Task: estimate the r2SCAN+rVV10 result for the hydroxylated (0001) face of hexagonal-phase La$_{2}$O$_{3}$ in a rearranged configuration with OH, after adsorbing 5.0 molecules of HCl per square nanometer (surface area of 1.20 nm² per cell) (remark: a rebuilt layer, which a real surface needn't reach; from a provisional projection).
Answer: ICOHP before modification, averaged over the intact back bonds between O and lifted surface La bound to 1 added Cl -2.87 eV and bond-averaged ICOHP after modification between a lifted surface La bound to 1 added Cl and the O neighbours to which it is still back-bonded -3.20 eV